First-principles data

Compound	Space group	System	Theory	Remark	Isotropic hyperfine coupling to arsenic-75 [MHz]	Axial hyperfine interaction parameter b for ⁷⁵As (where A∥ = a + 2b) [MHz]
ZB GaAs	-	As vacancy (V_As), charge +2, spin 1/2, about C3v symmetry, nucleus: As with 4 Ga at 2.41 to 2.48 Å, 2.41 Å from the atom with the most spin, mean of 3 alike	PBEsol on HSE06 geometries	this charge is never the stable one; the isotropic part lacks core polarization; in a test radical the isotropic part was over 25% off the all-electron value	-1.02	5.62
diamond cubic Si	Fd-3m	As on Si's site next to interstitial F, charge +1, spin 1/2, about Cs symmetry, nucleus: As with 4 Si at 2.39 to 2.42 Å, part of the defect, 2.4 Å from the atom with the most spin	PBEsol on HSE06 geometries	this charge is never the stable one; probably depends on the cell's size; the isotropic part lacks core polarization; in a test radical the isotropic part was over 25% off the all-electron value	394	5.02